DFT results

DFT (r2SCAN) gives hexagonal MoN (molybdenum mononitride) (#194) (under biaxial strain of -0.8% in the (10-10) plane) a mean density of states in a window of roughly ±0.2 eV centred on E<sub>F</sub> of 0.362 states/eV per atom.
GW (G0W0@PBE) gives Al2PAs (Pmn21) a calculated energy band gap of 2.4 eV.
SevenNet-0 (machine-learned potential) predicts that tetragonal HfO<sub>4</sub>V (#119) has an atomic volume of 13 Å³ per atom.
DFT-PBEsol predicts that rhombohedral Li<sub>2</sub>O<sub>6</sub>SbTa (#146) ((11-20) in-plane biaxial strain of +2.4%, no out-of-plane cell relaxation) has a calculated energy band gap of 2.8 eV.
LDA+SOC predicts that rhombohedral AlAuTe<sub>2</sub> (#166) has a mean density of states in a window of roughly ±0.2 eV centred on E<sub>F</sub> of 0.468 states/eV per atom and an average v<sub>F</sub> of 6.680 10⁵ m/s.
WC gives CdCu3S4 (P3m1) a mean density of states in a window of roughly ±0.2 eV centred on E<sub>F</sub> of 0.732 states/eV per atom.
DFT-PBEsol predicts that HfZrSe4 (I-4m2) has an atomic volume of 25 Å³ per atom.
DFT (r2SCAN) predicts that cubic RuTe<sub>2</sub> (ruthenium ditelluride) (#205) has a bulk modulus B of 120 GPa.
PBE0 predicts that trigonal Al<sub>2</sub>LuO<sub>6</sub>Y (#164) (at 20 gigapascals) has a calculated minimum direct band gap of 7.192 eV.
DFT-PBE gives tetragonal Co<sub>2</sub>Fe<sub>5</sub>Ni<sub>3</sub> (#123) a DOS(E<sub>F</sub>) of 0.880 states/eV per atom, a spin polarization around the Fermi energy of -61.36 % and a largest on-site spin moment of 2.689 μ_B.
DFT-PBEsol predicts that tetragonal perovskite lead(II) titanate ((001) in-plane biaxial strain of -3.6%, no out-of-plane cell relaxation) has an average nearest-neighbor distance of 1.977 angstrom, a min. Pb–1NN distance of 2.497 angstrom and a d<sub>max</sub> from Pb to its first coordination shell of 2.668 angstrom.
PBE+D3(BJ) gives monoclinic CrI<sub>2</sub> (chromous iodide) (#4) (-3% [100] uniaxial strain) a cell length a of 3.752 angstrom, a b lattice parameter of 13.41 angstrom, a cell parameter along the c axis of 4.130 angstrom, a density ρ of 5.462 g cm⁻³, an average nearest-neighbor distance of 2.710 angstrom and a min. Cr–1NN distance of 2.710 angstrom. Measurements on unstrained CrI2 (phase not stated) find a density of 5.1 g/cm³ (298 K).
DFT-PBEsol predicts that orthorhombic NbO<sub>4</sub>V (#65) has a mean density of states in a window of roughly ±0.2 eV centred on E<sub>F</sub> of 0.564 states/eV per atom, a spin polarization around the Fermi energy of 82.53 % and a largest on-site spin moment of 1.483 μ_B.
PBE0@PBE predicts that monoclinic Bi<sub>3</sub>SbSeTe<sub>5</sub> (#6) (-1.6% [100] uniaxial strain) has a calculated energy band gap of 1.0 eV.
DFT-PBE predicts that Mg3ZnO4 (Pm-3m) has a lowest q = 0 optical phonon frequency ν<sub>opt</sub> (minus sign if imaginary) of 178.7 cm⁻¹, an average electronic part of the relative permittivity of 3.725, a n<sub>avg</sub> (long-wavelength limit, mean over directions) of 1.930 and an extraordinary minus ordinary refractive index of 0.000.
DFT-PBEsol gives monoclinic GeNi<sub>2</sub>Pt<sub>2</sub>Si<sub>3</sub> (#6) (+1% [010] uniaxial strain) a mean density of states in a window of roughly ±0.2 eV centred on E<sub>F</sub> of 0.239 states/eV per atom, a strain energy per atom of 0.591 meV/atom and a longitudinal stress in uniaxial tension (+) or compression (−) of 1.379 GPa.